Computed values

We ran PBEsol on Au5AgGa [P4/mmm] and found that its Hill-averaged shear modulus G_H is 20.96 GPa, its modulus of elasticity (Hill average) is 59.89 GPa, its elastic stiffness coefficient c11 is 163.3 GPa, its elastic stiffness coefficient c12 is 135.4 GPa, its elastic stiffness coefficient c13 is 129.4 GPa and its elastic stiffness coefficient c33 is 147.8 GPa. When rhombohedral Sr-Ag-Al compound SrAg₂Al [R3m, #160] is calculated with MACE-MPA-0 (machine-learned potential), the Hill-averaged shear modulus G_H is 17.31 GPa, the modulus of elasticity (Hill average) is 44.69 GPa, the elastic stiffness coefficient c11 is 80.74 GPa, the elastic stiffness coefficient c12 is 29.29 GPa, the elastic stiffness coefficient c13 is 15.14 GPa and the elastic stiffness coefficient c33 is 51.83 GPa. We ran PET-OMAD-S (machine-learned potential) on Zn3S2Te [Imm2] and found that its Hill-averaged shear modulus G_H is 30.04 GPa, its modulus of elasticity (Hill average) is 77.98 GPa, its Poisson's ratio (Hill) is 0.298, its longitudinal sound speed in the polycrystalline material is 4.605 km/s, its shear sound speed (polycrystalline) is 2.471 km/s and its Debye temperature from elastic constants is 294.0 K. When ZnSnF6 [Fm-3m] is calculated with LDA, the Hill-averaged shear modulus G_H is 36.78 GPa, the modulus of elasticity (Hill average) is 99.03 GPa, the elastic stiffness coefficient c11 is 242.9 GPa, the elastic stiffness coefficient c12 is 39.59 GPa and the elastic stiffness coefficient c44 is 15.57 GPa. When orthorhombic aluminum tantalum niobium oxide (Al₂TaNbO₈) [Immm, #71] is calculated with MACE-MPA-0+D3(BJ) (machine-learned potential), the Hill-averaged shear modulus G_H is 109.8 GPa, the modulus of elasticity (Hill average) is 280.8 GPa, the highest Γ-point phonon frequency of the simulation cell is 812.3 1/cm, the Poisson's ratio (Hill) is 0.279, the longitudinal sound speed in the polycrystalline material is 7.709 km/s and the shear sound speed (polycrystalline) is 4.272 km/s. When cubic rubidium sodium mercury fluoride (Rb₂NaHgF₆) [Fm-3m, #225] is calculated with PBEsol, the Hill-averaged shear modulus G_H is 8.12 GPa, the modulus of elasticity (Hill average) is 22.75 GPa, the elastic stiffness coefficient c11 is 43.10 GPa, the elastic stiffness coefficient c12 is 35.49 GPa, the elastic stiffness coefficient c44 is 13.41 GPa and the Poisson's ratio (Hill) is 0.400. We ran PBEsol on CsSr2O6I [R-3] and found that its Hill-averaged shear modulus G_H is 25.84 GPa, its modulus of elasticity (Hill average) is 66.95 GPa, its elastic stiffness coefficient c11 is 110.2 GPa, its elastic stiffness coefficient c12 is 50.85 GPa and its elastic stiffness coefficient c13 is 21.75 GPa. When NbRhCo3Ni [R3m] is calculated with PET-OMat-S (machine-learned potential), the Hill-averaged shear modulus G_H is 93.19 GPa, the modulus of elasticity (Hill average) is 243.3 GPa, the highest Γ-point phonon frequency of the simulation cell is 374.0 1/cm, the alloy formation enthalpy from the F-43m parent compounds NbRhNi₄ and NbRhCo₄ is 10.07 meV/atom, the Poisson's ratio (Hill) is 0.305 and the longitudinal sound speed in the polycrystalline material is 5.886 km/s. When HfRu2Ge [P4/mmm] is calculated with r2SCAN, the Hill-averaged shear modulus G_H is 103.5 GPa, the modulus of elasticity (Hill average) is 270.0 GPa, the elastic stiffness coefficient c11 is 341.3 GPa, the elastic stiffness coefficient c12 is 176.7 GPa, the elastic stiffness coefficient c13 is 167.7 GPa and the elastic stiffness coefficient c33 is 358.0 GPa. We ran PBEsol on tetragonal lithium mercury lead telluride (Li₂HgPbTe₄) [I-42m, #121] and found that its Hill-averaged shear modulus G_H is 6.78 GPa, its modulus of elasticity (Hill average) is 18.74 GPa, its elastic stiffness coefficient c11 is 36.70 GPa, its elastic stiffness coefficient c12 is 26.83 GPa, its elastic stiffness coefficient c13 is 21.58 GPa and its elastic stiffness coefficient c33 is 28.81 GPa. We ran GAM on tetragonal Ga₂In₂BAs₅ [I-4m2, #119] and found that its Hill-averaged shear modulus G_H is 34.66 GPa, its modulus of elasticity (Hill average) is 85.61 GPa, its elastic stiffness coefficient c11 is 101.1 GPa, its elastic stiffness coefficient c12 is 21.52 GPa, its elastic stiffness coefficient c13 is 35.49 GPa and its elastic stiffness coefficient c33 is 98.43 GPa. We ran r2SCAN on tetragonal ScSbSe [I4/mmm, #139] and found that its Hill-averaged shear modulus G_H is 34.37 GPa, its modulus of elasticity (Hill average) is 89.46 GPa, its elastic stiffness coefficient c11 is 133.8 GPa, its elastic stiffness coefficient c12 is 80.39 GPa, its elastic stiffness coefficient c13 is 25.12 GPa and its elastic stiffness coefficient c33 is 150.0 GPa. We ran PBEsol on Ti2HgBr4 [C2/m] and found that its Hill-averaged shear modulus G_H is 9.41 GPa, its modulus of elasticity (Hill average) is 23.38 GPa, its Poisson's ratio (Hill) is 0.242, its longitudinal sound speed in the polycrystalline material is 2.296 km/s, its shear sound speed (polycrystalline) is 1.340 km/s and its Debye temperature from elastic constants is 145.9 K. When orthorhombic Mg₃K₂GeP₄ [C222, #21] is calculated with PET-OMat-S (machine-learned potential), the Hill-averaged shear modulus G_H is 11.50 GPa, the modulus of elasticity (Hill average) is 29.86 GPa, the Poisson's ratio (Hill) is 0.298, the longitudinal sound speed in the polycrystalline material is 4.185 km/s, the shear sound speed (polycrystalline) is 2.243 km/s and the Debye temperature from elastic constants is 254.2 K. When rhombohedral TiAsPS₆ [R3, #146] is calculated with PET-OMAD-S+D3(BJ) (machine-learned potential), the Hill-averaged shear modulus G_H is 21.54 GPa, the modulus of elasticity (Hill average) is 48.48 GPa, the elastic stiffness coefficient c11 is 61.23 GPa, the elastic stiffness coefficient c12 is 9.04 GPa, the elastic stiffness coefficient c13 is 3.07 GPa and the elastic stiffness coefficient c33 is 44.69 GPa. When tetragonal Al₅P₄As [I-4m2, #119] is calculated with GFN1-xTB (tight binding), the Hill-averaged shear modulus G_H is 36.08 GPa, the modulus of elasticity (Hill average) is 92.21 GPa, the elastic stiffness coefficient c11 is 124.9 GPa, the elastic stiffness coefficient c12 is 29.27 GPa, the elastic stiffness coefficient c13 is 53.44 GPa and the elastic stiffness coefficient c33 is 100.6 GPa. We ran SevenNet-0 (machine-learned potential) on monoclinic Zn₂MgGe₃As₆ [C2, #5] and found that its Hill-averaged shear modulus G_H is 16.22 GPa, its modulus of elasticity (Hill average) is 44.37 GPa, its Poisson's ratio (Hill) is 0.367, its longitudinal sound speed in the polycrystalline material is 4.061 km/s, its shear sound speed (polycrystalline) is 1.859 km/s and its Debye temperature from elastic constants is 215.5 K. We ran SevenNet-l3i5 (machine-learned potential) on rhombohedral La₂PTe [R-3m, #166] and found that its Hill-averaged shear modulus G_H is 29.77 GPa, its modulus of elasticity (Hill average) is 76.63 GPa, its elastic stiffness coefficient c11 is 97.05 GPa, its elastic stiffness coefficient c12 is 34.67 GPa, its elastic stiffness coefficient c13 is 46.84 GPa and its elastic stiffness coefficient c33 is 89.05 GPa. When rhombohedral Zn₃Cd₂S₃Te₂ [R3m, #160] is calculated with PET-OMAD-S (machine-learned potential), the Hill-averaged shear modulus G_H is 20.55 GPa, the modulus of elasticity (Hill average) is 54.83 GPa, the elastic stiffness coefficient c11 is 79.71 GPa, the elastic stiffness coefficient c12 is 41.85 GPa, the elastic stiffness coefficient c13 is 36.56 GPa and the elastic stiffness coefficient c33 is 108.4 GPa. When monoclinic VCu₂LiSe₃S [Cm, #8] is calculated with LDA, the Hill-averaged shear modulus G_H is 11.90 GPa, the modulus of elasticity (Hill average) is 31.40 GPa, the highest Γ-point phonon frequency of the simulation cell is 469.7 1/cm, the alloy formation enthalpy from the P-42m parent compounds LiCu₂VSe₄ and LiCu₂VS₄ is -2.818 meV/atom, the Poisson's ratio (Hill) is 0.320 and the longitudinal sound speed in the polycrystalline material is 3.173 km/s. We ran GFN1-xTB (tight binding) on trigonal Si₅Sn [P3m1, #156] and found that its Hill-averaged shear modulus G_H is 35.72 GPa, its modulus of elasticity (Hill average) is 92.59 GPa, its elastic stiffness coefficient c11 is 125.5 GPa, its elastic stiffness coefficient c12 is 50.97 GPa, its elastic stiffness coefficient c13 is 44.50 GPa and its elastic stiffness coefficient c33 is 152.0 GPa. When tetragonal calcium nickel phosphide (CaNi₂P₂) [I4/mmm, #139] is calculated with PET-OMAD-S (machine-learned potential), the Hill-averaged shear modulus G_H is 74.95 GPa, the modulus of elasticity (Hill average) is 187.1 GPa, the elastic stiffness coefficient c11 is 236.9 GPa, the elastic stiffness coefficient c12 is 57.54 GPa, the elastic stiffness coefficient c13 is 76.71 GPa and the elastic stiffness coefficient c33 is 217.5 GPa. When tetragonal In-Sc-Hf compound InSc₂Hf [P4/mmm, #123] is calculated with PET-MAD-S 1.6 (machine-learned potential) (remark: doubtful: it relaxed to a cell whose proportions differ from the given one's by over 8%), the Hill-averaged shear modulus G_H is 39.12 GPa, the modulus of elasticity (Hill average) is 97.28 GPa, the elastic stiffness coefficient c11 is 121.1 GPa, the elastic stiffness coefficient c12 is 13.08 GPa, the elastic stiffness coefficient c13 is 53.29 GPa and the elastic stiffness coefficient c33 is 87.65 GPa. When Li6S2Se [I4/mmm] is calculated with PET-OMat-S (machine-learned potential), the Hill-averaged shear modulus G_H is 29.35 GPa, the modulus of elasticity (Hill average) is 69.99 GPa, the elastic stiffness coefficient c11 is 77.35 GPa, the elastic stiffness coefficient c12 is 17.71 GPa, the elastic stiffness coefficient c13 is 18.53 GPa and the elastic stiffness coefficient c33 is 76.96 GPa.